## RhBiSe in P213, (111)-plane biaxial strain: +3%, cell clamped out of plane
SevenNet-l3i5 (machine-learned potential) results
strain energy per atom: 25.01 meV atom⁻¹
average in-plane stress (σ_xx + σ_yy)/2 (tensile > 0): 5.752 GPa

## Co5NiSn6 in Cmmm
PBEsol+DMFT results
highest long-lived on-site d-electron moment in the paramagnetic (PM) phase: 0.431 μB
maximum instantaneous local moment of a d shell: 1.387 μB
quasiparticle mass enhancement 1/Z: 1.623

## NbMnRuGa in F-43m, (001)-plane biaxial strain: -3%
r²SCAN+rVV10 results
near-Fermi-level density of states (DOS, window half-width ≈ 0.2 eV): 0.631 states/eV per atom
average Fermi velocity: 2.133 10⁵ m/s
electron spin polarization in an energy window around E_F: -90.21 %
largest on-site spin moment: 1.286 μB
strain energy per atom: 18.78 meV atom⁻¹
average in-plane stress (σ_xx + σ_yy)/2 (tensile > 0): -7.565 GPa

## La2NiSn in Pnma
HSE06 results
computed band-gap energy: 0.0 eV